{"compound": "amorphous SiO2 with 4.1 OH per nm²", "system": "RuO4 adsorbed on a full inhibitor layer of HCOOH (bound by HCOOH + OH* → CHO2* + H2O; 4.1 per nm²), 1.45 nm² cell, gas at 10 Pa", "method": "transition-state theory on optB88-vdW//r2SCAN+rVV10", "remark": "not checked against measurements; one patch of a glass that a learned potential made; the slab has a lower form; with estimated vibrations", "log10 of the equilibrium fractional coverage of the molecular (non-dissociated) precursor state at 250 °C, ignoring its reactions": -5.0}